Calculated properties

At the r2SCAN+rVV10 level, butanal adsorbed on bare monoclinic WO3(001) (coverage 0.92 per nm², intact) shows a shortest bond from adsorbate O to surface W of 2.26 angstrom, a largest-magnitude change in C-C bond length on adsorption (signed) of -0.023 angstrom, a largest C-O bond length change upon adsorption of 0.022 angstrom and a largest C-H bond length change upon adsorption of -0.014 angstrom.
According to vdW-DF2, acetone adsorbed on W(110), with half a layer of O in threefold hollows (2×1) (coverage 0.88 per nm², intact) has a shortest bond from adsorbate O to surface W of 2.28 angstrom.